Ta, (110)-oriented slab, with a thickness of about 14 Å by r2SCAN => work function φ 4.87 eV
ordered In0.5Al0.5Sb in Cm, No. 8 by PBE => a 6.438 Å, lattice parameter b 5.751 Å, lattice parameter c 6.404 Å, crystal density 6.145 g/cm^3, mean nearest-neighbour distance 2.860 Å, β (conventional cell) 118.6 degrees
ordered PbSnSTe0.5Se0.5 in Pm, No. 6 by HSE06 (remark: doubtful: it includes the strain energy of another functional's geometry) => mixing enthalpy with respect to R3m PbSnSSe and R3m PbSnSTe 5.526 meV atom⁻¹
BiY8Sb3S6 in P-6m2, No. 187 by revPBE (remark: doubtful: it includes the strain energy of another functional's geometry) => mixing enthalpy with respect to P-6m2 Y4Sb2S3 and P-6m2 Y4Bi2S3 5.650 meV atom⁻¹
ordered Cd0.5Zn0.5S(11-20) in P3m1, No. 156, film 3.9 angstroms in thickness by HSE06@PBE => E_vac − E_VBM 7.02 eV
SnMg3 in P63/mmc, No. 194 by PBE => V/N 22.8 Å3/atom
HgCd5Se5Te in P3m1, No. 156, substitutional Li on the Cd site (site 4 of 5), sublattice concentration 1/15 by PBE => theoretical occupied-unoccupied gap 0.000 eV
CdBa3F8 in Pm, No. 6, substitutional La on the Ba site (site 1 of 3), sublattice concentration 1/6 by SevenNet-l3i5 (machine-learned potential) => ΔE_sub -0.91 eV